Simulation summary

Within r²SCAN, MgScO(BO3) (space group P21/m, monoclinic) is found to have a calculated band gap of 4.20 eV.
BaVO3F (space group Pnma, orthorhombic) was studied in r²SCAN, where its calculated band gap equals 3.22 eV.
cubic double perovskite Sr2MgWO6 was studied in an optimally tuned hybrid with spin-orbit coupling, where its calculated band gap equals 5.06 eV. Experimentally, Sr2MgWO6 (I4/m) has an optical gap of 3.6 eV (onset of absorption, approximate).
SrMgF4 (space group Cmcm) was studied in r²SCAN, where its calculated band gap equals 7.36 eV.
Within HSE, K2NiP2 (space group Cmcm, orthorhombic) is found to have a calculated band gap of 1.85 eV.
NaLi3Zn2Cl8 (space group R-3m, rhombohedral) was studied in DD-r2SCANH with spin-orbit coupling, where its calculated band gap equals 7.64 eV.
SrC4O4 (space group I4/mcm, tetragonal) was studied in DD-r2SCANH with spin-orbit coupling, where its calculated band gap equals 5.46 eV.
ordered In0.5Ga1.5Se3 (space group P1, triclinic) was studied in GW (G0W0@r2SCAN), where its calculated band gap equals 2.14 eV.
Li2Ba4Cd3As6 (space group Cmcm, orthorhombic) was studied in HSE, where its calculated band gap equals 0.97 eV.
Within HSE, KNa2B3O6 (space group Cc, monoclinic) is found to have a calculated band gap of 5.98 eV.
Within r²SCAN, thortveitite-type Cd2V2O7 is found to have a calculated band gap of 2.85 eV.
Within HSE, Li3NbS4 (space group P-43m, cubic) is found to have a calculated band gap of 3.79 eV.
AuSiP (space group R-3m, rhombohedral) was studied in HSE, where its calculated band gap equals 1.26 eV.
Within GGA-PBEsol, WBe2 (space group Fd-3m, cubic) is found to have a calculated band gap of 0.00 eV.
Within DD-RSH-CAM with spin-orbit coupling, Cs2(N3)Cl (space group I4/mmm, tetragonal) is found to have a calculated band gap of 7.40 eV.
Within HSE, LaBiO2Cl2 (space group P4mm, tetragonal) is found to have a calculated band gap of 3.54 eV.
K2CuGaP2 (space group Ibam, orthorhombic) was studied in HSE, where its calculated band gap equals 1.00 eV.
KMgRhF6 (space group Pna21, orthorhombic) was studied in HSE, where its calculated band gap equals 4.37 eV.
Ba2MoO5 (space group Pna21) was studied in HSE, where its calculated band gap equals 4.17 eV.
Within HSE, KCuH2 (space group R-3m) is found to have a calculated band gap of 3.27 eV.
LuPtB (space group Pnma, orthorhombic) was studied in GGA-PBE, where its calculated band gap equals 0.00 eV.
K2Zn(N3)4 (space group P-4) was studied in HSE, where its calculated band gap equals 5.31 eV.
Within r²SCAN, W3O6(BO3)2 (space group Cm) is found to have a calculated band gap of 2.80 eV.
Within DD-r2SCANH with spin-orbit coupling, Sr2LaAlO5 (space group Fmmm, orthorhombic) is found to have a calculated band gap of 6.18 eV.
Within HSE, LiMoO3F (space group C2/m, monoclinic) is found to have a calculated band gap of 4.94 eV.
CaAuN (space group F-43m, cubic) was studied in r²SCAN, where its calculated band gap equals 0.00 eV.
Within HSE, TaI2ClF6 (space group P21212) is found to have a calculated band gap of 2.25 eV.
Within HSE, Hg6Sb2OF12 (space group P1) is found to have a calculated band gap of 3.18 eV.
TlCaBr2Cl (space group Amm2, orthorhombic) was studied in G0W0 with spin-orbit coupling, where its calculated band gap equals 6.09 eV.
Cd5(BO3)3Cl (space group Cm, monoclinic) was studied in HSE, where its calculated band gap equals 3.52 eV.
Zn3PF3 (space group I4mm, tetragonal) was studied in HSE, where its calculated band gap equals 3.75 eV.
CsMgHF2 (space group P4/mmm, tetragonal) was studied in HSE, where its calculated band gap equals 6.06 eV.